Q: What does r2SCAN meta-GGA give for MoMnAs2 (P21/m)?
A: The incompressibility is 107 GPa.

Q: What does r²SCAN+rVV10 give for Sr3SbBO3(11-28) surface (P63/mmc) (remark: about 1.3 eV less on a face of like energy)?
A: The CBM depth below vacuum (semi-local functional) is 1.42 eV and the semi-local DFT ionization potential (IP) is 3.98 eV.

Task: estimate the r2SCAN meta-GGA result for Mg8In (I4/mmm).
Answer: crystal density 2.54 g/cm^3, energy relative to the most stable decomposition products 10 meV atom⁻¹, E_coh 1.83 eV per atom and total DOS at the Fermi energy 0.36 per eV per atom

Q: What does r2SCAN meta-GGA give for the titanium oxide Ti19O30 (P1)?
A: The incompressibility is 213 GPa.

Q: What does r2SCAN meta-GGA give for the neutral point defect V_Sn in Sr-Au-Sn compound SrAuSn3 (I4mm)?
A: The net moment change per monovacancy (ΔM_vac) is 0.00 Bohr magnetons.

Q: What does the study of adsorption in HSE06+D4 (starting from r²SCAN's structures) give for the (110) surface of Sc-Rh-In compound Sc2RhIn (P4/mmm)?
A: The adsorption energy ΔE_O calculated with HSE06+D4 is -2.739 eV.

Task: estimate the RPBE result for the (001) surface of Cs-Cd-Sn compound CsCd3Sn2 (C2/m) (remark: relaxed again to a volume 10% larger than its try's).
Answer: DFT (RPBE) adsorption energy for H* 0.21 eV, ΔE_OH* (RPBE) -0.13 eV and DFT-RPBE adsorption energy of atomic hydrogen minus that of OH 0.33 eV

Q: What does r2SCAN meta-GGA give for the Cr-Ir compound Cr3Ir7 (C2/m) (spin-unpolarized)?
A: The crystal density is 18.59 g/cm^3, the E_coh is 6.12 eV per atom and the total DOS at the Fermi energy is 0.965 per eV per atom.

Q: What does r2SCAN meta-GGA give for the Y-Mg-Pd compound YMg4Pd (Pmma)?
A: The heat of formation is -0.3 eV per atom.

Task: estimate the r2SCAN meta-GGA result for the (11-21) surface of Pr-Pt-Cu compound PrPt3Cu2 (P6/mmm).
Answer: surface formation energy 1.6 J/m^2

Q: What does HSEsol give for spinel In2ZnO4?
A: The heat of formation is -1.6 eV per atom.

Task: estimate the r²SCAN+U result for Nb8SnCo8Sr15O48(010) surface (C2) (spin-unpolarized).
Answer: surface formation energy 1.3 J/m^2